amorphous InGaZnO4 of low density (5.53 g/cm³), Ga atom (bonded to 4 O; 3.64 Å from the defect) at an O vacancy holding two H (charge +2; as one H on metal and a hydroxyl; the missing O was bonded to 2 In and 2 Zn; nearest metals In at 1.9 Å, In at 2.1 Å, Zn at 2.4 Å, Zn at 3.1 Å and Ga at 3.6 Å) | r2SCAN meta-GGA (remark: not checked against measurements; a learned potential made the glass; without the cell's charged background, about 0.2 eV higher per unit of positive charge; with the core hole its sign may differ) | initial-state ΔBE(Ga 1s) vs. the Ga mean in the defect-free film: -0.13 eV | defect-induced initial-state shift in the Ga 1s binding energy of the same atom: 0.08 eV